Al substituting for Si at the Sc3Si5(11-20)/Si(001) interface, 1.12×10¹⁴ per cm²; HSE06 (remark: a nearly equal site gives another shift; the reference site may not be converged; an idealized interface; the same calculation in r2SCAN failed its lab check); energy change on moving the impurity from bulk silicon to the interface: -1.25 eV; bulk-to-interface segregation energy ΔE_seg (Sc3Si5 bulk reference): 0.17 eV; ΔE for impurity transfer (bulk Si → bulk Sc3Si5): -1.42 eV
Te in place of Ge or Si at the interface of C49-TiSi2(010) on Si0.5Ge0.5(001), 1.62×10¹⁴ per cm²; HSE06 (remark: a lone dopant may differ; an idealized interface; the same calculation in r2SCAN failed its lab check); bulk-to-interface segregation energy ΔE_seg (Si0.5Ge0.5 bulk reference): -2.76 eV
Se substituting for Si at the NiSi(010)/Si(001) interface, 0.84×10¹⁴ per cm²; r²SCAN (remark: an idealized interface; this method failed its lab check); energy change on moving the impurity from bulk silicon to the interface: -1.17 eV; bulk-to-interface segregation energy ΔE_seg (NiSi bulk reference): -1.08 eV; change in n-type Schottky barrier height (doped − undoped): -0.08 eV
As substituting for Si at the NiSi(212)/Si(001) interface, 1.69×10¹⁴ per cm²; HSE06 (remark: a nearly equal site gives another shift; the contact is strongly strained; the reference site may not be converged; an idealized interface; the same calculation in r2SCAN failed its lab check); energy change on moving the impurity from bulk silicon to the interface: -0.78 eV; bulk-to-interface segregation energy ΔE_seg (NiSi bulk reference): -0.83 eV; ΔE for impurity transfer (bulk Si → bulk NiSi): 0.05 eV
interstitial Cu at the GaAs/Ge(110) interface, 1.46×10¹⁴ per cm²; HSE06 (remark: another sort of site lies lower); energy change on moving the impurity from bulk germanium to the interface: -0.01 eV; bulk-to-interface segregation energy ΔE_seg (GaAs bulk reference): -0.21 eV; ΔE for impurity transfer (bulk Ge → bulk GaAs): 0.21 eV
Pb in place of Ge at the interface of GaAs on Ge(001), 1.55×10¹⁴ per cm²; HSE06; energy change on moving the impurity from bulk germanium to the interface: -0.21 eV; band line-up shift (GaAs minus Ge): 0.07 eV
C substituting for Si at the Si(001)/SiO2 interface (dimer-containing model), 1.69×10¹⁴ per cm²; r²SCAN (remark: an idealized interface; this method failed its lab check); energy change on moving the impurity from bulk silicon to the interface: -0.87 eV; dopant-induced potential step at the SiO2/Si interface (positive when SiO2 bands rise relative to Si): 0.00 eV
interstitial hydrogen impurity at the interface between Pt(001) and GaAs(001), 1.56×10¹⁴ per cm²; HSE06 (remark: an idealized interface; the same calculation in r2SCAN failed its lab check on Si and Ge); bulk-to-interface segregation energy ΔE_seg (GaAs bulk reference): -2.05 eV; energy change on moving the impurity from bulk platinum to the interface: -0.56 eV; E(solute in Pt) − E(solute in GaAs): -1.49 eV
Al substituting for Ge at the NiGe(101)/Ge(111) interface, 0.9×10¹⁴ per cm²; r²SCAN (remark: an idealized interface; this method failed its lab check); energy change on moving the impurity from bulk germanium to the interface: -0.92 eV; bulk-to-interface segregation energy ΔE_seg (NiGe bulk reference): -0.24 eV; change in n-type Schottky barrier height (doped − undoped): 0.01 eV
interstitial H at the sevenfold CoSi2(001)/Si(001) interface, 1.69×10¹⁴ per cm²; HSE06 (remark: the contact is strongly strained; an idealized interface; the same calculation in r2SCAN failed its lab check); energy change on moving the impurity from bulk silicon to the interface: -2.14 eV; bulk-to-interface segregation energy ΔE_seg (CoSi2 bulk reference): -0.96 eV; ΔE for impurity transfer (bulk Si → bulk CoSi2): -1.18 eV
Sb in place of Si at the interface of CoSi2(110) on Si(110), 0.8×10¹⁴ per cm²; r²SCAN (remark: the contact is strongly strained; an idealized interface; this method failed its lab check); energy change on moving the impurity from bulk silicon to the interface: -0.59 eV; bulk-to-interface segregation energy ΔE_seg (CoSi2 bulk reference): -0.94 eV
C substituting for Ge or Si at the C49-TiSi2(010)/Si0.5Ge0.5(001) interface, 1.62×10¹⁴ per cm²; r²SCAN (remark: another sort of site lies lower; a lone dopant may differ; an idealized interface; this method failed its lab check); bulk-to-interface segregation energy ΔE_seg (Si0.5Ge0.5 bulk reference): -0.93 eV; ΔE_seg from C49-TiSi2: -0.75 eV; ΔE_part = E_bulk(C49-TiSi2) − E_bulk(Si0.5Ge0.5): -0.18 eV; change in n-type Schottky barrier height (doped − undoped): -0.03 eV
interfacial N-site Sb in the Al0.25Ga0.75N/GaN(0001) heterostructure, 0.71×10¹⁴ per cm²; r²SCAN; bulk-to-interface segregation energy ΔE_seg (GaN bulk reference): -0.03 eV; bulk-to-interface segregation energy ΔE_seg (Al0.25Ga0.75N bulk reference): -0.41 eV; change in the band offsets of Al0.25Ga0.75N relative to GaN: -0.07 eV
Sc substituting for W at the WSi2(110)/Si(001) interface, 1.12×10¹⁴ per cm²; HSE06 (remark: another sort of site lies lower; a lone dopant may differ; an idealized interface; the same calculation in r2SCAN failed its lab check); bulk-to-interface segregation energy ΔE_seg (WSi2 bulk reference): -0.89 eV; change in n-type Schottky barrier height (doped − undoped): 0.02 eV
Sn substituting for Ge at the TiGe2(010)/Ge(001) interface, 1.24×10¹⁴ per cm²; HSE06 (remark: the contact is strongly strained; an idealized interface; the same calculation in r2SCAN failed its lab check); energy change on moving the impurity from bulk germanium to the interface: -0.32 eV; bulk-to-interface segregation energy ΔE_seg (TiGe2 bulk reference): -0.35 eV; ΔE for impurity transfer (bulk Ge → bulk TiGe2): 0.04 eV
Na_i at the SiO2/Si(111) interface (abrupt interface model), 1.95×10¹⁴ per cm²; HSE06 (remark: a lone dopant may differ; an idealized interface; this method failed its lab check); energy change on moving the impurity from bulk silicon to the interface: -2.38 eV